{"formula": "orthorhombic Na₄TlI₅", "sg": "Immm", "xc": "LDA", "average electron effective mass [mₑ]": 0.46}
{"formula": "tetragonal TiNbS", "sg": "P4/nmm", "xc": "GFN1-xTB (tight binding)", "remark": "doubtful: it relaxed to a cell whose proportions differ from the given one's by over 8%", "calculated energy gap [eV]": 0.0}
{"formula": "W2Co3Cu", "sg": "R-3m", "xc": "AM05", "magnetization M [Bohr magnetons per atom]": 0.2}
{"formula": "TlHfS2Cl", "sg": "P21/m", "case": "+1.5% uniaxial strain along [010]", "xc": "HSE06", "calculated energy gap [eV]": 2.2}